{"compound": "AgAl", "space_group": "P-6m2", "method": "r2SCAN", "reflectivity at 450 nm [%]": 77, "reflectivity at 550 nm [%]": 74, "reflectivity at 633 nm [%]": 71, "reflectivity at 650 nm [%]": 71}
{"compound": "MnOF", "space_group": "Pm", "method": "HSE06", "theoretical bandgap Eg for a single spin orientation [eV]": 3.02}